Computed values

r2SCAN+rVV10 with HSE06 band edges run on MgO (100) on top of Gd2O3 (110) (remark: 4f levels left out) finished: valence offset (film less substrate) = -0.111 eV, conduction offset (film less substrate) = 1.19 eV
r2SCAN+rVV10 with HSE06 band edges run on SrSnO3 (010) on top of CaSe (100) finished: valence offset (film less substrate) = -2.70 eV, conduction offset (film less substrate) = -1.98 eV
r2SCAN+rVV10 with HSE06 band edges run on Fm-3m NaBr(100) on R-3m Sb2Te2Se(0001) finished: valence offset (film less substrate) = -2.10 eV, conduction offset (film less substrate) = 3.03 eV
r2SCAN+rVV10 with HSE06 band edges run on rhombohedral BaTiO3 (11-20) on top of OsSi (110) finished: valence offset (film less substrate) = -3.56 eV, conduction offset (film less substrate) = -0.691 eV
r2SCAN+rVV10 with HSE06 band edges run on K2O (111) on top of Sr2TiO4 (001), lattice match 2 finished: valence offset (film less substrate) = 1.16 eV, conduction offset (film less substrate) = 0.838 eV
r2SCAN+rVV10 with HSE06 band edges run on Sr3Sn2O7 (100) on top of K2MgH4 (001) finished: valence offset (film less substrate) = -0.918 eV, conduction offset (film less substrate) = -1.39 eV
r2SCAN+rVV10 with HSE06 band edges run on AgCd2GaS4 (100) on top of PdS (100) finished: valence offset (film less substrate) = -0.0545 eV, conduction offset (film less substrate) = 1.29 eV
r2SCAN+rVV10 with HSE06 band edges run on HfS2 (0001) on top of cubic ZrO2 (111) finished: valence offset (film less substrate) = 0.514 eV, conduction offset (film less substrate) = -2.63 eV
r2SCAN+rVV10 with HSE06 band edges run on Si (100) on top of InPO4 (011) finished: valence offset (film less substrate) = 2.89 eV, conduction offset (film less substrate) = -0.520 eV
r2SCAN+rVV10 with HSE06 band edges run on LiF (100) on top of Bi2TeO6 (010) finished: valence offset (film less substrate) = -1.94 eV, conduction offset (film less substrate) = 6.94 eV
r2SCAN+rVV10 with HSE06 band edges run on MgCl2 (0001) on top of As2Te3 (001) finished: valence offset (film less substrate) = -4.11 eV, conduction offset (film less substrate) = 2.22 eV
r2SCAN+rVV10 with HSE06 band edges run on SnTe (110) on top of Ge (110), lattice match 2 finished: valence offset (film less substrate) = -0.0974 eV, conduction offset (film less substrate) = -0.514 eV
r2SCAN+rVV10 with HSE06 band edges run on PbF2 (110) on top of SnF4 (001) finished: valence offset (film less substrate) = 4.78 eV, conduction offset (film less substrate) = 4.67 eV
r2SCAN+rVV10 with HSE06 band edges run on Fm-3m CaF2(111) on Cmcm La3TaO7(110) finished: valence offset (film less substrate) = -3.56 eV, conduction offset (film less substrate) = 1.01 eV
r2SCAN+rVV10 with HSE06 band edges run on Fd-3m Si(110) on Ia-3 Y2O3(110) finished: valence offset (film less substrate) = 3.50 eV, conduction offset (film less substrate) = -1.07 eV [lab value: the interface of Si with Y2O3: valence band offset 1.6 eV (in size, film, XPS), conduction band offset 3.3 eV (in size, film, XPS)]
r2SCAN+rVV10 with HSE06 band edges run on TiCoSb (110) on top of CaMg2N2 (10-11) finished: valence offset (film less substrate) = 1.54 eV, conduction offset (film less substrate) = -0.369 eV